Calculations on a (01-11)-oriented Ni2Al2Si surface (space group P-3m1) with RPBE yield an adsorption energy of C by RPBE of 3.07 eV, an adsorption energy of O by RPBE of -0.09 eV and an adsorption energy of C less that of O by RPBE of 3.16 eV.